1. SrCu2O3 [Cmmm]: GGA-PBEsol formation energy -1.37 eV atom⁻¹
2. Sc2AlInO6 [P21/c]: HSE formation energy -2.96 eV atom⁻¹
3. monoclinic TaNb3CN [Cm]: HSE (remark: doubtful: it includes the strain energy of another functional's geometry) formation energy -0.71 eV atom⁻¹
4. monoclinic Al2Hf2O7 [C2/m]: r²SCAN formation energy -3.31 eV atom⁻¹
5. tetragonal In6As5Sb [P-4m2]: PET-OMat-S (machine-learned potential) formation energy -0.21 eV atom⁻¹
6. CuAu-type copper gallium diselenide: PET-OMAD-S (machine-learned potential) formation energy -0.45 eV atom⁻¹ [experimental value: CuGaSe2 (I-42d): formation enthalpy -316.6 kJ/mol]
7. trigonal CaCo2As2 [P-3m1]: HSE formation energy -0.26 eV atom⁻¹
8. rhombohedral HfCoNiSi3 [R3m]: GGA-PBEsol formation energy -0.57 eV atom⁻¹
9. trigonal Ge6STe5 [P-3m1]: MACE-MPA-0 (machine-learned potential) formation energy -0.10 eV atom⁻¹
10. K2GaInO4 [P2/m]: DFT-LDA (remark: doubtful: it includes the strain energy of another functional's geometry) formation energy -1.98 eV atom⁻¹
11. hexagonal Zr3In3Al2 [P-62m]: HSE formation energy -0.40 eV atom⁻¹
12. cubic LiBC4P4 [P-43m]: r²SCAN formation energy 0.77 eV atom⁻¹
13. tetragonal W3Mo5 [P-4m2]: HSE (remark: doubtful: it includes the strain energy of another functional's geometry) formation energy 0.00 eV atom⁻¹
14. monoclinic TaNb3P4 [Cm]: r2SCAN+rVV10 formation energy -1.11 eV atom⁻¹
15. Ca3HfZr2Sb6 [Cm]: SG4 formation energy -0.73 eV atom⁻¹
16. tetragonal MgCu2SnTe4 [P-42m]: MS-PBEl formation energy -0.31 eV atom⁻¹
17. Pd2CuAl3 [P-3m1]: r2SCAN-L formation energy -0.62 eV atom⁻¹
18. monoclinic Ni2PtB3 [C2/m]: r²SCAN formation energy -0.13 eV atom⁻¹
19. monoclinic Ba2LaZrO6 [C2/m]: HSE formation energy -2.94 eV atom⁻¹
20. tetragonal CsZn4P2As [P4/mmm]: PET-MAD-S 1.6 (machine-learned potential) formation energy -0.42 eV atom⁻¹
21. rhombohedral Ba6MgZnSe8 [R32]: DFT-LDA formation energy -1.74 eV atom⁻¹
22. tetragonal Pb4S3Se [P4/mmm]: r²SCAN formation energy -0.67 eV atom⁻¹
23. Ca2Rh3Co [R-3m]: PET-OMat-S (machine-learned potential) formation energy -0.30 eV atom⁻¹
24. orthorhombic Ba2Cu3O5 [Cmmm]: MACE-MPA-0 (machine-learned potential) formation energy -1.53 eV atom⁻¹
25. cubic PdGa2 [Fm-3m]: r²SCAN formation energy -0.44 eV atom⁻¹
26. triclinic Al3InP2AsSb [P1]: LAK (remark: doubtful: it includes the strain energy of another functional's geometry) formation energy -0.49 eV atom⁻¹
27. MoRh [P4/mmm]: optPBE-vdW formation energy -0.19 eV atom⁻¹
28. HfNi2Si3 [P-4m2]: r2SCAN+rVV10 formation energy -0.47 eV atom⁻¹
29. tetragonal CaZn2SiAs [I4mm]: HSE formation energy -0.35 eV atom⁻¹
30. tetragonal Hg2SnGeAs4 [I-4]: r²SCAN formation energy -0.03 eV atom⁻¹
31. trigonal Pb4Si3C [P3m1]: PET-OMAD-S (machine-learned potential) formation energy 0.77 eV atom⁻¹
32. SrLiBi [P-6m2]: r²SCAN formation energy -0.90 eV atom⁻¹